{"compound": "rhombohedral Tl2BaCr2O8", "space_group": "R-3m, no. 166", "method": "HSE06", "formation energy from the elements [eV atom⁻¹]": -1.72}
{"compound": "cubic PbGe7 (2 2 1)", "space_group": "P-43m, no. 215", "method": "r2SCAN", "specific surface energy [J m-2]": 0.91}
{"compound": "cubic In5Se8", "space_group": "F-43m, no. 216", "method": "r2SCAN+rVV10", "remark": "the magnetic order is undecided", "magnetic moment per atom [μB per atom]": 0.04}
{"compound": "rhombohedral Mg16HfSn15O48", "space_group": "R3, no. 146", "method": "r2SCANh", "bandgap calculated with spin–orbit coupling (SOC) [eV]": 4.56, "volumetric mass density [g cm⁻³]": 5.78, "formation energy ΔEcp relative to the most competing phases [meV/atom]": 17}
{"compound": "monoclinic Y4GeTe4", "space_group": "C2/m, no. 12", "method": "r2SCAN+rVV10", "mean atomic volume [Å³ per atom]": 31.2}
{"compound": "orthorhombic NbWB2", "space_group": "Amm2, no. 38", "method": "r2SCAN+rVV10", "mean atomic volume [Å³ per atom]": 10.8}
{"compound": "orthorhombic Mn13Fe3", "space_group": "Amm2, no. 38", "method": "r2SCAN", "elongation of the Wulff shape": 1.01, "flatness of the Wulff construction": 1.03, "mean specific surface energy of the Wulff polyhedron [J m-2]": 1.771, "E_f of a 5 nm nanoparticle [eV atom⁻¹]": 0.233, "Wulff shape sphericity Ψ": 0.95}
{"compound": "orthorhombic MgTa2N4", "space_group": "Cmcm, no. 63", "method": "r2SCAN", "mean atomic volume [Å³ per atom]": 11.1}
{"compound": "cubic Cs2LiLuCl6 (1 1 1)", "space_group": "Fm-3m, no. 225", "method": "r2SCAN", "specific surface energy [J m-2]": 0.19}
{"compound": "cubic Ga26VN27", "space_group": "Fm-3m, no. 225", "method": "r2SCANh", "formation energy from the elements [eV atom⁻¹]": -0.23}
{"compound": "tetragonal Y3Fe4GaO12 (0 0 1)", "space_group": "I-42d, no. 122", "method": "r2SCAN+U", "remark": "may be polar", "specific surface energy [J m-2]": 1.45}
{"compound": "La2Ni2Cd", "space_group": "Cmmm", "system": "(010) surface", "method": "r2SCAN", "r2SCAN-calculated adsorption energy E_ads for OH [eV]": -1.79, "r²SCAN adsorption energy of Cl [eV]": -2.85, "r²SCAN adsorption energy difference ΔE_Cl − ΔE_OH [eV]": -1.055}
{"compound": "hexagonal Sc2GeN", "space_group": "P6_3/mmc, no. 194", "method": "r2SCAN", "magnetic moment per atom [μB per atom]": 0.00}
{"compound": "orthorhombic TaFeB3", "space_group": "Cmcm, no. 63", "method": "r2SCAN", "formation energy from the elements [eV atom⁻¹]": -0.53}
{"compound": "orthorhombic Ni5GaAl2 (2 2 1)", "space_group": "Cmmm, no. 65", "system": "nonmagnetic calculation", "method": "r2SCAN", "work function Φ [eV]": 4.90}
{"compound": "monoclinic Cu2ZnSiSe2S2", "space_group": "C2, no. 5", "method": "r2SCAN+rVV10", "modulus of rigidity [GPa]": 35}
{"compound": "Ho2Pd2Pb", "space_group": "P4/mbm", "system": "(211) surface", "method": "r2SCAN", "specific surface energy [J m-2]": 1.11}
{"compound": "monoclinic SrLaMgTaO6", "space_group": "Pc, no. 7", "method": "r2SCAN", "modulus of rigidity [GPa]": 83, "Young's modulus of elasticity [GPa]": 210}
{"compound": "cubic thorium dodecaboride (ThB12)", "space_group": "Fm-3m, no. 225", "method": "r2SCAN+rVV10", "modulus of rigidity [GPa]": 221, "Young's modulus of elasticity [GPa]": 506}
{"compound": "beta-magnesium molybdate", "space_group": "C2/m, no. 12", "method": "NEVPT2", "d–d excitation energy to the ³T_2(F) state of nickel(II) [eV]": 0.972, "³T1(F) crystal-field transition energy of divalent nickel [eV]": 1.65, "Ni²⁺ ³A_2 → ³T_1(P) transition energy [eV]": 3.28}
{"compound": "Zn2P2S6", "space_group": "C2/m", "method": "the RPA on parting layers (on PBEsol's orbitals, with r2SCAN+rVV10's spacing and relaxation)", "E_exf (RPA) [meV/Å^2]": 14.9}
{"compound": "double perovskite LiLa2RuO6 (1 0 0)", "method": "r2SCAN", "specific surface energy [J m-2]": 1.06}
{"compound": "NdRhCl", "space_group": "R-3m", "method": "vdW-DF3-opt2", "remark": "4f moments left out", "magnetic moment per atom [μB per atom]": 0.00}
{"compound": "Sr2InGe", "space_group": "P21/m", "method": "r2SCAN", "incompressibility [GPa]": 36}